{"formula": "Sn4Si7C", "sg": "#6", "xc": "MS-B86bl", "near-Fermi-level density of states (DOS, window half-width ≈ 0.4 eV) [states/eV per atom]": 0.126}
{"formula": "Ti3TaMn4", "sg": "Fmmm", "xc": "DFT (PBEsol)", "near-Fermi-level density of states (DOS, window half-width ≈ 0.4 eV) [states/eV per atom]": 1.044}